Calculated properties

crystal	symmetry	system	method	remark	result
Cs3TlF4	R3m	-	r²SCAN	-	hole mass (harmonic mean over directions) 1.297 m_e
C<sub>4</sub>H<sub>5</sub>BrN<sub>2</sub>O	P-1	-	rVV10	-	hole mass (harmonic mean over directions) 3.110 m_e
CaClI	C2/m	-	rev-vdW-DF2	doubtful	hole mass (harmonic mean over directions) 1.014 m_e
BaGe<sub>3</sub>Te<sub>4</sub>	Pm	(100)-plane biaxial strain: +0.75%	GLLB-SC	-	hole mass (harmonic mean over directions) 0.473 m_e
LiSeAsS	Cm	-	PBEsol	-	hole mass (harmonic mean over directions) 0.220 m_e; median energy of the optical transitions 1.108 eV
In<sub>3</sub>GaS<sub>4</sub>	Cm	(100)-plane biaxial strain: +2%	r²SCAN+D3(BJ)	-	hole mass (harmonic mean over directions) 0.305 m_e; energy relative to the unstrained cell 6.259 meV/atom; mean in-plane stress, positive in tension 1.976 GPa
Cu6SnMoS8	F-43m	+3.6% shear strain between [110] and [001]	LDA	-	hole mass (harmonic mean over directions) 0.563 m_e
pyrochlore Bi2Sn2O7	Fd-3m	+2% biaxial strain in the (110) plane, other dimensions held	PBEsol	doubtful	hole mass (harmonic mean over directions) 3.370 m_e
CuNCO	Cm	+3.6% axial strain along [010] at fixed cross-section	r²SCAN+rVV10	doubtful	hole mass (harmonic mean over directions) 3.191 m_e
SnSiGeO6	P1	-	r²SCAN	-	hole mass (harmonic mean over directions) 3.800 m_e
Mg<sub>2</sub>CdZnS<sub>4</sub>	P3m1	(0001)-plane biaxial strain: +1.2%	TASK	-	hole mass (harmonic mean over directions) 0.800 m_e
SiH<sub>3</sub>F (monofluorosilane)	P2<sub>1</sub>/c	+1.5% shear, axes [001] and [010]	r²SCAN+D3(BJ)	doubtful	hole mass (harmonic mean over directions) 2.384 m_e
MgLi<sub>2</sub>SiS<sub>4</sub>	Ama2	-	r²SCAN	doubtful: the gap is so narrow that the bands may be inverted	hole mass (harmonic mean over directions) 1.011 m_e
Hg2Be3Se3Te2	Cm	-	r²SCAN	-	hole mass (harmonic mean over directions) 0.401 m_e
NaAlSiTe<sub>4</sub>	I-4	-	PBEsol	-	hole mass (harmonic mean over directions) 0.752 m_e
NaO2Br	C2/c	-	v2-sregTM	-	hole mass (harmonic mean over directions) 3.579 m_e
LiVPtHg	F-43m	-	r²SCAN+rVV10	-	hole mass (harmonic mean over directions) 0.303 m_e
Ca<sub>4</sub>Bi<sub>4</sub>O<sub>8</sub>IBr<sub>3</sub>	Cm	(010)-plane biaxial strain: -0.5%	r²SCAN	-	hole mass (harmonic mean over directions) 1.814 m_e; energy relative to the unstrained cell 0.429 meV/atom; mean in-plane stress, positive in tension -0.477 GPa
Cu<sub>2</sub>Mo<sub>2</sub>O<sub>7</sub>	P-1	-	r²SCAN	-	hole mass (harmonic mean over directions) 1.894 m_e; shear modulus (Hill average) 21.98 GPa; Young's modulus (Hill average) 60.03 GPa; Poisson's ratio (Hill average) 0.365; longitudinal speed of sound in a polycrystal 4.411 km/s
C<sub>7</sub>H<sub>3</sub>F<sub>2</sub>As	P2<sub>1</sub>/m	-	r²SCAN+D3(BJ)	doubtful	hole mass (harmonic mean over directions) 2.816 m_e
Ca<sub>3</sub>WO<sub>6</sub> (tricalcium tungstate)	P2<sub>1</sub>/c	-	r²SCAN	doubtful	hole mass (harmonic mean over directions) 4.002 m_e
PtS	P42/mmc	+1.5% biaxial strain in the (001) plane, other dimensions held	r²SCAN	doubtful	hole mass (harmonic mean over directions) 0.495 m_e
InGa<sub>3</sub>Al<sub>4</sub>N<sub>8</sub>	P3m1	at p = 6 GPa	r²SCAN	-	hole mass (harmonic mean over directions) 0.830 m_e
Cu<sub>2</sub>InAlS<sub>2</sub>Se<sub>2</sub>	P1	at p = 3 GPa	PBEsol	-	hole mass (harmonic mean over directions) 0.397 m_e
SrSnSb2O8	C2/m	-	PBEsol	doubtful	hole mass (harmonic mean over directions) 2.689 m_e
C<sub>6</sub>H<sub>12</sub>O<sub>6</sub>Re<sub>2</sub>S<sub>2</sub>	P-1	at p = 4 GPa	TASK	-	hole mass (harmonic mean over directions) 3.502 m_e
SrZn<sub>7</sub>O<sub>8</sub>	P3m1	-	r²SCAN+rVV10	-	hole mass (harmonic mean over directions) 0.785 m_e
GaBN<sub>2</sub>	P-4m2	-	TASK	-	hole mass (harmonic mean over directions) 0.525 m_e
Ba<sub>2</sub>Ca<sub>2</sub>AsBiS	I4mm	-	rSCAN	doubtful	hole mass (harmonic mean over directions) 0.273 m_e
Be<sub>2</sub>HgZn<sub>2</sub>Se<sub>5</sub>	R3m	uniaxial strain ε = -0.75% along [11-20]	r²SCAN	-	hole mass (harmonic mean over directions) 0.490 m_e; energy relative to the unstrained cell 0.315 meV/atom; uniaxial stress, positive in tension -0.578 GPa
Rb<sub>2</sub>HfCl<sub>4</sub>Br<sub>2</sub>	C2/m	in the Cs<sub>2</sub>HfCl<sub>4</sub>Br<sub>2</sub> lattice	HSE06	doubtful	hole mass (harmonic mean over directions) 3.179 m_e
YSc<sub>2</sub>InN<sub>4</sub>	Pmmm	-	optB88-vdW	doubtful	hole mass (harmonic mean over directions) 0.593 m_e